{"compound": "Mo(CO)₆/N₂O thermal ALD process for Mo on Mo(110)", "system": "doses: 10 Pa for 2 s then 100 Pa for 10 s, with 5 s purges", "method": "a mean-field microkinetic model on optB88-vdW//rev-vdW-DF2 (worse than guessing on published processes)", "remark": "this model missed its lab check; the model has no sink for the precursor's carbon, so any that stays limits growth; saturation is unsure, as dense layers rebuild the surface; self-limited growth, with solid MoO2 favoured", "net Mo growth per cycle (100 °C) [atoms/nm²]": 2.9}